Compound, System, Theory, Voronoi spin population of the atom [electrons], N_s↑ − N_s↓ in the atom's PAW sphere [electrons], PAW-sphere p spin population of the atom [electrons], d-orbital spin population in the atom's PAW sphere [electrons]
silicon, "B at a substitutional site next to the Cr interstitial (B_Si–Cr_i), charge 0, spin 5/2, about C3v symmetry, nucleus: Si with 1 B at 2.07 Å and 3 Si at 2.39 Å, 4.31 Å from the atom with the most spin", HSE06, 0.007, 0.002, -0.005, 0.004